Calculations on an ordered alloy with Ga on 1 of 8 In sites in InP (F-43m) (neutral In7GaP8 cell of symmetry F-43m, in shear on (111) along [11-2], other stresses relaxed) with DFT-r2SCAN yield a true shear stress τ at γ = 1.4% of 0.39 GPa, a true shear stress τ at γ = 3.5% of 0.95 GPa, a true shear stress τ at γ = 7% of 1.77 GPa, a true shear stress τ at γ = 10.5% of 2.48 GPa, a true shear stress τ at γ = 14% of 3.08 GPa and a true shear stress τ at γ = 17.5% of 3.58 GPa.

Calculations on substitutional S solute on the Mo site at a coherent (112) twin boundary in molybdenum (#229) with PBEsol on r2SCAN geometries (remark: not checked against measurements) yield a ΔE_seg (site adjacent to the fault plane, nearest position, negative = segregation favored) of -0.194 eV and a minimum segregation energy among sites near the fault, negative if attractive of -0.555 eV.

With HSE06 on r2SCAN+rVV10 geometries, we obtain for germanium-doped Hf0.25Zr0.75O2, antipolar orthorhombic phase (Pbca), dopant concentration 6.25% of cation sites (zero stress, one Zr23Hf7Ge2O64 special quasirandom structure (SQS)) (remark: not checked against measurements) a total energy relative to the ferroelectric orthorhombic phase (Pca21) of 25.0 meV per formula unit.

Calculations on NiAl(110) slab with Al/Ni termination carrying adsorbed Al(N(CH3)3) with rev-vdW-DF2 yield a Bader net charge Q_ads of 0.90 e, a change in work function due to adsorption of one adsorbate per 0.94 nm² of -2.32 eV and a largest harmonic frequency of the adsorbed species of 3038 cm^-1.

With HSE06 on r2SCAN geometries, we obtain for an In atom (bonded to 6 O; 3.42 Å from the defect) at an O vacancy holding one H (charge +1; as H on metal; the missing O was bonded to 3 In and 1 Zn; nearest metals Zn at 1.8 Å, In at 2.1 Å, In at 2.5 Å, In at 2.6 Å and Zn at 3.6 Å) in amorphous In-Ga-Zn oxide (In:Ga:Zn = 3:1:2) (remark: such values missed their lab check, which had only other elements; a learned potential made the glass) a nuclear quadrupole interaction constant C_Q(¹¹⁵In) of 130 MHz.

With DFT-r2SCAN, we obtain for the (110) antiphase boundary in indium(III) arsenide (#216) (with an in-plane translation away from the ideal structure) an excess volume per unit fault area, ΔV/A of 0.043 Å.

Calculations on a silicon–carbon divacancy (V_{Si}–V_{C}) in 4H-silicon carbide (C_h–Si_k site pair, total magnetization 0 μ_B (q = -2) and 1 μ_B (q = -3)) with HISS (remark: such values missed their lab check) yield a Franck–Condon relaxation energy in charge state -2 after a vertical transition from charge state -3 of 0.56 eV, an electron–phonon coupling strength (Huang–Rhys factor) in charge state -2, from the geometry of charge state -3 of 13, an effective vibrational quantum ħΩ at charge -2 along the generalized coordinate Q between charge states -2 and -3 of 38 meV, a Franck–Condon relaxation energy in charge state -3 after a vertical transition from charge state -2 of 0.55 eV, an electron–phonon coupling strength (Huang–Rhys factor) in charge state -3, from the geometry of charge state -2 of 12 and an effective vibrational quantum ħΩ at charge -3 along the generalized coordinate Q between charge states -2 and -3 of 39 meV.

With rev-vdW-DF2, we obtain for the band of the in-plane vibration of H bonded to three Ru (the lower in wavenumber of 2 such; one mode per cell) at the reacting site before the step Et* + H* → C2H6 (earlier: C2H6 dissociates at a bond to H) on adsorbate-free Ru(0001) (cell area 1.0 nm²) (remark: not checked against measurements) an absolute IR intensity A per cell (E-field perpendicular to the surface) of 0.0 km/mol.